DFT results

With r2SCAN+rVV10, we obtain for amorphous Ge50Sn6Te44 (remark: a learned potential made the glass) a volumetric mass density of 5.603 g/cm3, a Young's modulus of elasticity of 35.8 GPa, an average CN of 3.13, a mean bond distance of 2.690 Å and a formation energy per atom of 0.0572 eV atom⁻¹.
With r²SCAN, we obtain for amorphous W55Ni30B15 (remark: a learned potential made the glass) a volumetric mass density of 15.39 g/cm3, an average CN of 12.0, a mean bond distance of 2.633 Å and a formation energy per atom of 0.144 eV atom⁻¹.
Calculations on amorphous silicon aluminum calcium oxide (Al/(Si+Al+Ca) = 0.37, Ca/(Si+Al+Ca) = 0.2) with r2SCAN+rVV10 (remark: a learned potential made the glass) yield a volumetric mass density of 2.666 g/cm3, a Young's modulus of elasticity of 79.7 GPa, an average cation coordination of 4.56, a mean bond distance of 1.896 Å and a formation energy per atom of -3.14 eV atom⁻¹.
With r2SCAN+rVV10, we obtain for a-Te-Ge-Sb (22 at.% Ge and 16 at.% Sb, balance Te) (remark: a learned potential made the glass) a volumetric mass density of 5.655 g/cm3, a Young's modulus of elasticity of 22.4 GPa, an average CN of 2.74, a mean bond distance of 2.798 Å and a formation energy per atom of 0.0351 eV atom⁻¹.
With r²SCAN, we obtain for Co-Fe-Ta-B metallic glass (36 at.% Fe, 17 at.% Ta and 8 at.% B, balance Co) (remark: a learned potential made the glass) a volumetric mass density of 10.33 g/cm3, an average CN of 12.3, a mean bond distance of 2.572 Å and a formation energy per atom of 0.0468 eV atom⁻¹.
Calculations on a-Cu-N-Si (39 at.% N and 10 at.% Si, balance Cu) with r²SCAN (remark: a learned potential made the glass) yield a volumetric mass density of 5.576 g/cm3, an average CN of 7.79, a mean bond distance of 2.411 Å and a formation energy per atom of 0.121 eV atom⁻¹.
With r2SCAN+rVV10, we obtain for amorphous zinc tin gallium indium oxide (Sn/(Zn+Sn+Ga+In) = 0.31, Ga/(Zn+Sn+Ga+In) = 0.09, In/(Zn+Sn+Ga+In) = 0.05) (remark: a learned potential made the glass) a volumetric mass density of 6.082 g/cm3, a Young's modulus of elasticity of 106 GPa, an average cation coordination of 4.88, a mean bond distance of 2.022 Å and a formation energy per atom of -1.70 eV atom⁻¹.
With r2SCAN+rVV10, we obtain for amorphous aluminum tantalum oxide (Ta/(Al+Ta) = 0.27) (remark: a learned potential made the glass) a volumetric mass density of 4.978 g/cm3, a Young's modulus of elasticity of 136 GPa, an average cation coordination of 4.90, a mean bond distance of 1.864 Å and a formation energy per atom of -3.15 eV atom⁻¹.
With r2SCAN+rVV10, we obtain for amorphous tantalum silicon hafnium oxide (Si/(Ta+Si+Hf) = 0.28, Hf/(Ta+Si+Hf) = 0.2) (remark: a learned potential made the glass) a volumetric mass density of 6.377 g/cm3, a Young's modulus of elasticity of 86.5 GPa, an average cation coordination of 5.16, a mean bond distance of 1.905 Å and a formation energy per atom of -3.12 eV atom⁻¹.
With r2SCAN+rVV10, we obtain for a-ZrMgHfON (17 at.% Zr, 12 at.% Mg, 9.7 at.% Hf, 53.4 at.% O and 8 at.% N) (remark: a learned potential made the glass) a volumetric mass density of 6.078 g/cm3, a Young's modulus of elasticity of 144 GPa, an average cation coordination of 5.80, a mean bond distance of 2.103 Å and a formation energy per atom of -3.22 eV atom⁻¹.
With r2SCAN+rVV10, we obtain for amorphous B60Al40 oxide (remark: a learned potential made the glass) a volumetric mass density of 2.398 g/cm3, a Young's modulus of elasticity of 65.0 GPa, an average cation coordination of 3.65, a mean bond distance of 1.588 Å and a formation energy per atom of -2.77 eV atom⁻¹.
Calculations on amorphous silicon aluminum hafnium oxide (Al/(Si+Al+Hf) = 0.29, Hf/(Si+Al+Hf) = 0.21) with r2SCAN+rVV10 (remark: a learned potential made the glass) yield a volumetric mass density of 3.987 g/cm3, a Young's modulus of elasticity of 105 GPa, an average cation coordination of 4.53, a mean bond distance of 1.805 Å and a formation energy per atom of -3.16 eV atom⁻¹.
With r2SCAN+rVV10, we obtain for a-SiAlBON (21.3 at.% Si, 14 at.% Al, 5.7 at.% B, 32.4 at.% O and 26.5 at.% N) (remark: a learned potential made the glass) a volumetric mass density of 2.758 g/cm3, a Young's modulus of elasticity of 144 GPa, an average cation coordination of 3.91, a mean bond distance of 1.716 Å and a formation energy per atom of -2.04 eV atom⁻¹.
With r2SCAN+rVV10, we obtain for a-AlSiON (26.6 at.% Al, 15.6 at.% Si, 30.6 at.% O and 27.1 at.% N) (remark: a learned potential made the glass) a volumetric mass density of 3.050 g/cm3, a Young's modulus of elasticity of 187 GPa, an average cation coordination of 4.19, a mean bond distance of 1.799 Å and a formation energy per atom of -2.18 eV atom⁻¹.
Calculations on a-IGTO (Ga:Sn:In = 46:31:23) with r2SCAN+rVV10 (remark: a learned potential made the glass) yield a volumetric mass density of 6.072 g/cm3, a Young's modulus of elasticity of 122 GPa, an average cation coordination of 5.22, a mean bond distance of 2.019 Å and a formation energy per atom of -1.87 eV atom⁻¹.
With r2SCAN+rVV10, we obtain for a-Te-As-Se (14 at.% As and 12 at.% Se, balance Te) (remark: a learned potential made the glass) a volumetric mass density of 5.419 g/cm3, a Young's modulus of elasticity of 17.1 GPa, an average CN of 2.34, a mean bond distance of 2.726 Å and a formation energy per atom of 0.106 eV atom⁻¹.
With r2SCAN+rVV10, we obtain for amorphous hafnium tantalum oxide (Hf0.82Ta0.18O2.09) (remark: a learned potential made the glass) a volumetric mass density of 9.225 g/cm3, a Young's modulus of elasticity of 137 GPa, an average cation coordination of 6.34, a mean bond distance of 2.087 Å and a formation energy per atom of -3.58 eV atom⁻¹.
With r2SCAN+rVV10, we obtain for amorphous Si67Al33 oxynitride with 38% N (remark: a learned potential made the glass) a volumetric mass density of 2.822 g/cm3, a Young's modulus of elasticity of 157 GPa, an average cation coordination of 4.11, a mean bond distance of 1.733 Å and a formation energy per atom of -2.24 eV atom⁻¹.
With r2SCAN+rVV10, we obtain for a-SiBAlLaON (15.9 at.% Si, 9.3 at.% B, 7 at.% Al, 6.6 at.% La, 50.7 at.% O and 10.4 at.% N) (remark: a learned potential made the glass) a volumetric mass density of 3.311 g/cm3, a Young's modulus of elasticity of 81.6 GPa, an average cation coordination of 4.30, a mean bond distance of 1.890 Å and a formation energy per atom of -2.72 eV atom⁻¹.
With r2SCAN+rVV10, we obtain for a-BSiZrON (18 at.% B, 17.2 at.% Si, 5.7 at.% Zr, 31.3 at.% O and 27.7 at.% N) (remark: a learned potential made the glass) a volumetric mass density of 2.886 g/cm3, a Young's modulus of elasticity of 108 GPa, an average cation coordination of 3.79, a mean bond distance of 1.695 Å and a formation energy per atom of -1.95 eV atom⁻¹.
Calculations on amorphous zirconium hafnium lanthanum yttrium oxide (Hf/(Zr+Hf+La+Y) = 0.17, La/(Zr+Hf+La+Y) = 0.17, Y/(Zr+Hf+La+Y) = 0.1) with r2SCAN+rVV10 (remark: a learned potential made the glass) yield a volumetric mass density of 6.321 g/cm3, a Young's modulus of elasticity of 124 GPa, an average cation coordination of 6.62, a mean bond distance of 2.217 Å and a formation energy per atom of -3.73 eV atom⁻¹.
With r2SCAN+rVV10, we obtain for a-HfLaON (35.5 at.% Hf, 3.5 at.% La, 30.5 at.% O and 30.5 at.% N) (remark: a learned potential made the glass) a volumetric mass density of 9.835 g/cm3, a Young's modulus of elasticity of 158 GPa, an average cation coordination of 6.02, a mean bond distance of 2.182 Å and a formation energy per atom of -2.69 eV atom⁻¹.
With r²SCAN, we obtain for amorphous Fe55B31Co14 (remark: a learned potential made the glass) a volumetric mass density of 7.298 g/cm3, an average CN of 12.0, a mean bond distance of 2.392 Å and a formation energy per atom of -0.0307 eV atom⁻¹.
Calculations on amorphous Si59Sr33Ca8 oxide with r2SCAN+rVV10 (remark: a learned potential made the glass) yield a volumetric mass density of 3.272 g/cm3, a Young's modulus of elasticity of 64.7 GPa, an average cation coordination of 5.10, a mean bond distance of 2.119 Å and a formation energy per atom of -3.16 eV atom⁻¹.
Calculations on amorphous aluminum zirconium oxide (Al0.84Zr0.16O1.58) with r2SCAN+rVV10 (remark: a learned potential made the glass) yield a volumetric mass density of 3.666 g/cm3, a Young's modulus of elasticity of 161 GPa, an average cation coordination of 4.93, a mean bond distance of 1.876 Å and a formation energy per atom of -3.30 eV atom⁻¹.
Calculations on a-IGZO (In:Zn:Ga = 65:28:7) with r2SCAN+rVV10 (remark: a learned potential made the glass) yield a volumetric mass density of 6.534 g/cm3, a Young's modulus of elasticity of 108 GPa, an average cation coordination of 5.18, a mean bond distance of 2.104 Å and a formation energy per atom of -1.74 eV atom⁻¹.
Calculations on amorphous silicon aluminum phosphorus oxide (Si0.84Al0.1P0.06O1.98) with r2SCAN+rVV10 (remark: a learned potential made the glass) yield a volumetric mass density of 2.260 g/cm3, a Young's modulus of elasticity of 66.6 GPa, an average cation coordination of 4.00, a mean bond distance of 1.627 Å and a formation energy per atom of -2.94 eV atom⁻¹.
Calculations on a-Te-Ge-Sb (29 at.% Ge and 19 at.% Sb, balance Te) with r2SCAN+rVV10 (remark: a learned potential made the glass) yield a volumetric mass density of 5.664 g/cm3, a Young's modulus of elasticity of 25.7 GPa, an average CN of 2.90, a mean bond distance of 2.781 Å and a formation energy per atom of 0.0454 eV atom⁻¹.
Calculations on a-IGZO (Zn:Ga:In = 44:38:18) with r2SCAN+rVV10 (remark: a learned potential made the glass) yield a volumetric mass density of 5.653 g/cm3, a Young's modulus of elasticity of 97.9 GPa, an average cation coordination of 4.52, a mean bond distance of 1.982 Å and a formation energy per atom of -1.78 eV atom⁻¹.
Calculations on amorphous hafnium silicon aluminum oxide (Si/(Hf+Si+Al) = 0.25, Al/(Hf+Si+Al) = 0.11) with r2SCAN+rVV10 (remark: a learned potential made the glass) yield a volumetric mass density of 7.077 g/cm3, a Young's modulus of elasticity of 130 GPa, an average cation coordination of 5.56, a mean bond distance of 1.992 Å and a formation energy per atom of -3.47 eV atom⁻¹.
Calculations on amorphous titanium zirconium oxide (Ti0.64Zr0.36O2) with r2SCAN+rVV10 (remark: a learned potential made the glass) yield a volumetric mass density of 4.583 g/cm3, a Young's modulus of elasticity of 135 GPa, an average cation coordination of 6.11, a mean bond distance of 2.024 Å and a formation energy per atom of -3.43 eV atom⁻¹.
With r2SCAN+rVV10, we obtain for a-HfAlON (25.8 at.% Hf, 13.9 at.% Al, 36.2 at.% O and 24.1 at.% N) (remark: a learned potential made the glass) a volumetric mass density of 8.025 g/cm3, a Young's modulus of elasticity of 168 GPa, an average cation coordination of 5.33, a mean bond distance of 2.044 Å and a formation energy per atom of -2.72 eV atom⁻¹.